Calculated properties

1. F interstitial near the amorphous HfO2/amorphous InGaZn4O7 interface, 4.6 Å into the amorphous HfO2 from interface 1, bonded to 2 Hf at charge +1, bonded to 3 Hf at charge -1: DFT-HSE06 (remark: one site in one model; a metastable level; includes a wider rearrangement of the stack; this method missed its lab check; includes rebonding) vertical level above valence band of amorphous InGaZn4O7 (charge 0 to -1) 2.99 eV, relaxation energy after the vertical transition (charge 0 to -1) 1.74 eV, mass-weighted displacement ΔQ between the charge states (0/-1) 10.9 amu^½ Å